formula	symmetry	case	functional	defect's donor level, below the conduction-band bottom [eV]	defect's acceptor level, above the valence-band top [eV]	defect's deepest level, from the nearer band edge [eV]
Ca3MgO4	Cmmm, orthorhombic	Cl interstitial (Cl_i)	r²SCAN, against HSE06's band edges	2.84	2.77	2.77
Y3Si6N11	P4bm, tetragonal	Ni interstitial (Ni_i)	r²SCAN, against HSE06's band edges	1.22	3.95	1.23